Simulation summary

Task: estimate the r²SCAN result for the yttrium hafnium arsenide Y3HfAs4 in Cmmm, no. 65.
Answer: mean ε2 over 800–2500 nm (interband only, no Drude term) 3.4

Task: estimate the r2SCAN shifted to the HSE06 gap result for the yttrium scandium selenide YScSe3 in Pnma, no. 62.
Answer: long-wavelength refractive index 2.79, electronic dielectric constant 7.80, refractive index at 589 nm 3.13, Δn(λ → ∞) 0.078, birefringence value (Δn) at λ = 589 nm 0.126 and lowest photon energy with direct absorption coefficient α_dir ≥ 1 μm⁻¹ 2.52 eV

Task: estimate the r2SCAN+rVV10 result for Cu3SbTe4 in I-42m.
Answer: reflectance at a wavelength of 450 nm 36 %, reflectance at a wavelength of 550 nm 39 %, reflectance at a wavelength of 633 nm 40 % and reflectance at a wavelength of 650 nm 39 %

Q: What does r²SCAN give for the magnesium zinc arsenide Mg2Zn2As3 in C2/m, no. 12?
A: The energy separation between the two highest valence bands is 0.25 eV.